Calculated properties

- La4BiTe2S (P2/m, No. 10): r2SCAN+rVV10 (remark: metallic, and in good metals electrons carry most of the heat) bulk over shear modulus 1.92, longitudinal sound speed 3.96 km/s, transverse sound speed 2.20 km/s, mean sound speed 2.45 km/s, Debye temperature 229 K, minimum lattice thermal conductivity 0.46 W/(m K)
- CrSbS (P213, No. 198): r²SCAN bulk over shear modulus 1.49, longitudinal sound speed 5.21 km/s, transverse sound speed 3.10 km/s, mean sound speed 3.43 km/s, Debye temperature 376 K, minimum lattice thermal conductivity 0.86 W/(m K)
- LaMg6Ge2 (P4/mmm, No. 123): r²SCAN (remark: metallic, and in good metals electrons carry most of the heat) bulk over shear modulus 1.46, longitudinal sound speed 5.32 km/s, transverse sound speed 3.18 km/s, mean sound speed 3.52 km/s, Debye temperature 372 K, minimum lattice thermal conductivity 0.82 W/(m K)
- Ca7Mg2N6 (C2/m, No. 12): r²SCAN bulk over shear modulus 1.77, longitudinal sound speed 7.10 km/s, transverse sound speed 4.03 km/s, mean sound speed 4.48 km/s, Debye temperature 527 K, minimum lattice thermal conductivity 1.3 W/(m K)
- Sr5Al4 (C2/m, No. 12): r²SCAN (remark: metallic, and in good metals electrons carry most of the heat) bulk over shear modulus 1.76, longitudinal sound speed 3.95 km/s, transverse sound speed 2.25 km/s, mean sound speed 2.50 km/s, Debye temperature 227 K, minimum lattice thermal conductivity 0.44 W/(m K)
- CaRh2PdC (P4/mmm, No. 123): r²SCAN (remark: metallic, and in good metals electrons carry most of the heat) bulk over shear modulus 2.53, longitudinal sound speed 5.61 km/s, transverse sound speed 2.86 km/s, mean sound speed 3.20 km/s, Debye temperature 391 K, minimum lattice thermal conductivity 1.1 W/(m K)
- AgTa2F12 (P-1, No. 2): r2SCAN+rVV10 bulk over shear modulus 2.25, longitudinal sound speed 2.47 km/s, transverse sound speed 1.31 km/s, mean sound speed 1.46 km/s, Debye temperature 181 K, minimum lattice thermal conductivity 0.49 W/(m K)
- SrCoIrAs2 (I-4m2): r²SCAN (remark: metallic, and in good metals electrons carry most of the heat) bulk over shear modulus 2.41, longitudinal sound speed 3.80 km/s, transverse sound speed 1.96 km/s, mean sound speed 2.20 km/s, Debye temperature 243 K, minimum lattice thermal conductivity 0.59 W/(m K)
- Y4SbPTe2 (P2/m): r2SCAN+rVV10 (remark: metallic, and in good metals electrons carry most of the heat) bulk over shear modulus 1.62, longitudinal sound speed 4.75 km/s, transverse sound speed 2.76 km/s, mean sound speed 3.06 km/s, Debye temperature 302 K, minimum lattice thermal conductivity 0.63 W/(m K)
- Fe5W(PO4)6 (P1, No. 1): r2SCAN+U bulk over shear modulus 3.14, longitudinal sound speed 7.20 km/s, transverse sound speed 3.40 km/s, mean sound speed 3.83 km/s, Debye temperature 493 K, minimum lattice thermal conductivity 1.5 W/(m K)
- BiCu2VO6 (P-1, No. 2): r²SCAN bulk over shear modulus 2.61, longitudinal sound speed 4.76 km/s, transverse sound speed 2.40 km/s, mean sound speed 2.69 km/s, Debye temperature 343 K, minimum lattice thermal conductivity 0.97 W/(m K)
- BaZnAs2O7 (P21/c, No. 14): r²SCAN bulk over shear modulus 1.94, longitudinal sound speed 4.55 km/s, transverse sound speed 2.51 km/s, mean sound speed 2.80 km/s, Debye temperature 340 K, minimum lattice thermal conductivity 0.89 W/(m K)